[PET-MAD-S 1.6 (machine-learned potential)] MgCd2HgSe4 in Amm2: incompressibility = 47 GPa
[PET-OMat-S (machine-learned potential)] Pt3Fe in Pm-3m, on the lattice of Pt3Sn: G_VRH = 48.83 GPa, VRH Young's modulus = 130.9 GPa, single-crystal elastic constant C11 = 185.0 GPa, single-crystal elastic constant C12 = 111.9 GPa, single-crystal elastic constant C44 = 59.29 GPa, polycrystalline Poisson's ratio ν (Hill average) = 0.340